Computed values

Formula  Symmetry  Case  experiment  Method  Result
BaMgF2Cl2  Cm  O_{Cl} (site 2 of 4), 1/8 substitution  -  r2SCAN meta-GGA  total magnetization of the cell 1 μ_B; max. atomic spin moment m_s 0.671 μ_B
ordered SnS0.5Se0.5  -  ultrathin sheet  -  DFT-LDA  EA 3.6 eV
ordered Na0.25Li0.75H  Pm-3m  -  -  DFT (PBEsol)  volume per atom 10 Å³ per atom
SOD-magnesium oxide (001) surface  -  6.6 Å thick film  bulk MgO (rock-salt, Fm-3m): band gap 7.8 eV (approximate)  HSEsol  computed energy band gap 1.6 eV